First-principles data

compound  space group  system  functional  remark  result
tetragonal Ca2MgPd4Ga3  P-4m2, #115  -  GGA-PBEsol  -  lowest ω_opt(Γ) (< 0 if imaginary) 55.56 cm^-1
monoclinic FeAuSb4  P2/m, #10  biaxially strained by +3% in the (001) plane  PBEsol+DMFT  -  maximum long-time d-shell magnetic moment in the paramagnetic phase 0.578 μB; largest instantaneous d-electron local moment 1.743 μB; m*/m_band 1.445
tetragonal Mo4IrCoSi2  P-4m2, #115  -  GGA-PBEsol  -  unit cell dimension a 4.259 Å; unit cell dimension c 6.045 Å; density ρ 10.46 g cm⁻³; nearest-neighbor distance averaged over all atoms 2.592 Å
tetragonal TiVGe  I4/mmm, #139  strained +6.75% in shear between [100] and [001]  MACE-MPA-0 (machine-learned potential)  -  elastic strain energy 15.98 meV per atom; shearing stress 4.824 GPa
tetragonal Rb4HfS4  I-42m, #121  -  DFT-LDA  doubtful: it relaxed to a cell whose proportions differ from the given one's by over 8%; without LO-TO splitting  highest optical phonon frequency at Γ 367 cm^-1
VRe  P21/m  +3% shear strain between [010] and [100]  WC  -  density of states N(E) averaged over approximately EF ± 0.2 eV 0.606 states/eV per atom; average band velocity magnitude at EF 5.198 10⁵ m/s
trigonal KMgBiCl6  P312, #149  at 3 GPa  PBEsol+D3(BJ)  -  atomic volume 25.0 Å³/atom
tetragonal CoPt7  I4/mmm, #139  biaxially strained by -0.8% in the (001) plane  GGA-PBEsol  -  unit cell dimension a 3.841 Å; unit cell dimension c 15.67 Å; density ρ 20.47 g cm⁻³; nearest-neighbor distance averaged over all atoms 2.697 Å; distance from cobalt to the closest atom in its first coordination shell 2.690 Å; longest Co–X distance (X = first-shell neighbor) 2.716 Å
Pd4Cu3Ga  Pmmm  -  r2SCAN meta-GGA  doubtful: it includes the strain energy of another functional's geometry  energy relative to the I4/mmm ordering 13.82 meV per atom
orthorhombic InGa3PBi3  Pmm2, #25  -  GGA-PBEsol  -  atomic volume 29.7 Å³/atom
trigonal In2Al4As3P3  P3m1, #156  biaxially strained by +1.5% in the (0001) plane  HSE06 hybrid DFT  -  atomic volume 23.8 Å³/atom
V2Pt3Zn  P4/mmm  -1.6% biaxial strain in the (110) plane  r2SCAN meta-GGA  -  atomic volume 13.9 Å³/atom